Calculations on a Zn atom (bonded to 4 O; 1.94 Å from the defect) at an O vacancy holding one H (charge +1; as H on metal; the missing O was bonded to 2 In and 2 Zn; nearest metals Zn at 1.9 Å, In at 2.0 Å, Zn at 2.3 Å, In at 2.4 Å and Zn at 3.3 Å) in amorphous In-Zn oxide (In:Zn = 1:2) with DFT (r2SCAN) (remark: not checked against measurements; a learned potential made the glass; without the cell's charged background, about 0.2 eV higher per unit of positive charge; with the core hole its sign may differ) yield an initial-state Zn 1s binding-energy shift (relative to its element's mean in the defect-free film) of 0.47 eV and an initial-state Zn 1s binding-energy shift (relative to the same atom without the defect) of 0.06 eV. With DFT (r2SCAN), we obtain for a Zn atom (bonded to 4 O; 3.29 Å from the defect) at an O vacancy with one H 4.0 Å away (charge -1; as H on metal; the missing O was bonded to 4 Zn; the metals nearest to the vacant site are In at 1.9 Å, Zn at 2.0 Å, Zn at 2.0 Å, Zn at 2.0 Å and In at 3.2 Å) in amorphous In-Zn-O with In:Zn = 1:5 (remark: not checked against measurements; a learned potential made the glass; it may ionize in a larger cell; metals trap two of the electrons, and in HSE06 such forms are almost never as stable as charge +1; without the cell's charged background, about 0.2 eV higher per unit of positive charge; with the core hole its sign may differ) an initial-state Zn 1s binding-energy shift (relative to its element's mean in the defect-free film) of 0.13 eV and an initial-state Zn 1s binding-energy shift (relative to the same atom without the defect) of 0.17 eV. With DFT (r2SCAN), we obtain for a Zn atom (bonded to 4 O; to 5 O without the defect; 3.31 Å from the defect) at interstitial H (charge -1; as a hydroxyl; nearest metals Ga at 2.3 Å, Zn at 2.4 Å, In at 2.9 Å, Zn at 3.1 Å and In at 3.3 Å) in a-In–Ga–Zn–O with cation ratio In:Ga:Zn = 2:1:2 (remark: not checked against measurements; a learned potential made the glass; the structure isn't a minimum in HSE06; metals trap two of the electrons, and in HSE06 such forms are almost never as stable as charge +1; includes a lasting rearrangement of the glass; without the cell's charged background, about 0.2 eV higher per unit of positive charge; with the core hole its sign may differ) an initial-state Zn 1s binding-energy shift (relative to its element's mean in the defect-free film) of -0.43 eV and an initial-state Zn 1s binding-energy shift (relative to the same atom without the defect) of -0.34 eV. With DFT (r2SCAN), we obtain for a Zn atom (bonded to 4 O; 3.12 Å from the defect) at two interstitial H from a split H2 (charge 0; as one H on metal and a hydroxyl; the metals nearest to either H are Zn at 1.6 Å, Zn at 2.3 Å, Zn at 2.4 Å, Zn at 2.4 Å and Zn at 2.6 Å) in amorphous In-Zn oxide (In:Zn = 1:3) (remark: not checked against measurements; a learned potential made the glass; with the core hole its sign may differ) an initial-state Zn 1s binding-energy shift (relative to its element's mean in the defect-free film) of -0.24 eV and an initial-state Zn 1s binding-energy shift (relative to the same atom without the defect) of -0.20 eV. Calculations on a Zn atom (bonded to 4 O; 3.96 Å from the defect) at interstitial H (charge +1; as a hydroxyl; nearest metals Zn at 2.2 Å, Ga at 2.5 Å, Zn at 2.5 Å, Zn at 2.9 Å and Ga at 3.0 Å) in amorphous Ga-Zn oxide (Ga:Zn = 1:2) with DFT (r2SCAN) (remark: not checked against measurements; a learned potential made the glass; without the cell's charged background, about 0.2 eV higher per unit of positive charge; with the core hole its sign may differ) yield an initial-state Zn 1s binding-energy shift (relative to its element's mean in the defect-free film) of -0.28 eV and an initial-state Zn 1s binding-energy shift (relative to the same atom without the defect) of 0.14 eV. With DFT (r2SCAN), we obtain for a Zn atom (bonded to 4 O; 3.63 Å from the defect) at an O vacancy holding one H (charge +1; as H on metal; the missing O was bonded to 5 Zn; nearest metals Zn at 1.9 Å, Zn at 2.3 Å, Zn at 2.3 Å, Zn at 2.4 Å and Zn at 2.7 Å) in amorphous Ga-Zn-O with Ga:Zn = 1:5 (remark: not checked against measurements; a learned potential made the glass; without the cell's charged background, about 0.2 eV higher per unit of positive charge; with the core hole its sign may differ) an initial-state Zn 1s binding-energy shift (relative to its element's mean in the defect-free film) of -0.54 eV and an initial-state Zn 1s binding-energy shift (relative to the same atom without the defect) of -0.09 eV. With DFT (r2SCAN), we obtain for a Zn atom (bonded to 4 O; 3.74 Å from the defect) at an O vacancy with one H 3.4 Å away (charge -1; as H on metal; the missing O was bonded to 1 Ga and 2 Zn; the metals nearest to the vacant site are Zn at 1.6 Å, Zn at 1.7 Å, Zn at 2.1 Å, Zn at 2.2 Å and Zn at 3.3 Å) in a-In–Ga–Zn–O with cation ratio In:Ga:Zn = 1:1:4 (remark: not checked against measurements; a learned potential made the glass; it may ionize in a larger cell; metals trap two of the electrons, and in HSE06 such forms are almost never as stable as charge +1; includes a lasting rearrangement of the glass; without the cell's charged background, about 0.2 eV higher per unit of positive charge; with the core hole its sign may differ) an initial-state Zn 1s binding-energy shift (relative to its element's mean in the defect-free film) of -0.07 eV and an initial-state Zn 1s binding-energy shift (relative to the same atom without the defect) of 0.00 eV. Calculations on a Zn atom (bonded to 4 O; 3.98 Å from the defect) at an O vacancy with one H 3.5 Å away (charge -1; as H on metal; the missing O was bonded to 2 Ga and 1 Zn; the metals nearest to the vacant site are Ga at 1.3 Å, Ga at 1.8 Å, Zn at 2.1 Å, Ga at 3.2 Å and Ga at 3.5 Å) in amorphous Ga-Zn-O with Ga:Zn = 2:1 with DFT (r2SCAN) (remark: not checked against measurements; a learned potential made the glass; metals trap two of the electrons; without the cell's charged background, about 0.2 eV higher per unit of positive charge; with the core hole its sign may differ) yield an initial-state Zn 1s binding-energy shift (relative to its element's mean in the defect-free film) of 0.15 eV and an initial-state Zn 1s binding-energy shift (relative to the same atom without the defect) of 0.01 eV.